DFT results

formula, system, measured, functional, calculated Eg [eV]
theta-TaN, "(112̄0)-oriented surface, 5.9 Å thick layer", "bulk TaN (ε, hexagonal, P-62m): band gap 0 eV (a metal, no gap)", rev-vdW-DF2, 0.0
Sr, "(101̄0) slab, roughly 11 Å in thickness, outermost Sr sites occupied by Pb", -, HSE06, 0.0